{"compound": "ZrTiGe2", "space_group": "Pmma", "method": "GGA-PBEsol", "average volume per atom [Å³ per atom]": 17.2}
{"compound": "KFeSe2", "space_group": "C2/c", "method": "GGA-PBEsol", "a [Å]": 7.116, "b lattice parameter [Å]": 11.52, "c [Å]": 5.422, "density [g/cm^3]": 4.097, "mean nearest-neighbor separation [Å]": 2.565, "lattice parameter β (conventional cell) [°]": 112.7}